Simulation summary

According to r2SCAN, Zr2TiN3 (space group Immm) has a plasma frequency of 7.28 eV, a rms Fermi velocity of 7.78 ×10⁵ m/s, a resistivity times mean free path of 7.50 ×10⁻¹⁶ Ω m², a lowest plasma frequency of 6.64 eV, a highest plasma frequency of 7.88 eV and a resistivity times mean free path along best axis of 6.49 ×10⁻¹⁶ Ω m². According to r2SCAN, Eu2NH (space group R-3m) has a site moments (Eu) of 6.60 μB and a site moments (N) of -0.22 μB. At the r2SCAN+rVV10 level, trigonal InHfS2 (space group P3m1, No. 156) shows a width of hyperbolic range of 0.68 eV and a mean interband ε2 from 800 to 2500 nm of 15. At the r2SCAN+rVV10 level, trigonal TlSrScBr6 (space group P-31c, No. 163) shows an electrons per atom (filled shells, Tl 6s) of 2.0, a band centre from the valence band top (filled shells, Tl 6s) of -3.39 eV, an electrons per atom (filled shells, Tl 6p) of 0.8, an electrons per atom (filled shells, Sc 3d) of 1.5, an electrons per atom (filled shells, Br 4p) of 5.5 and a band centre from the valence band top (filled shells, Br 4p) of -1.86 eV. At the r2SCAN level, rhombohedral Y3HfAl8 (space group R3m, No. 160) shows a shear modulus of 77.4 GPa, a Young's modulus of 182 GPa, a Poisson ratio of 0.18, a density of 4.73 g/cm³, a hydrostatic bulk modulus of 94.4 GPa and a universal anisotropy index of 0.05. According to r2SCAN + SOC, monoclinic TlSbBr4 (space group C2/c, No. 15) has a valence spin splitting of 0.00 meV, a valence spin splitting coefficient α of 0.00 eV Å, a conduction spin splitting of 0.00 meV and a conduction spin splitting coefficient α of 0.00 eV Å. According to r2SCAN, hexagonal Sc4AuGaC2 (space group P-6m2, No. 187) has an absorption of a small sphere in water (400 to 700 nm) of 18 μm²/μm³ and an absorption of a small sphere in water (700 to 1350 nm) of 7.3 μm²/μm³. At the r2SCAN level, cubic PdGaAl (space group F-43m, No. 216) shows a volume of 17 Å³/atom.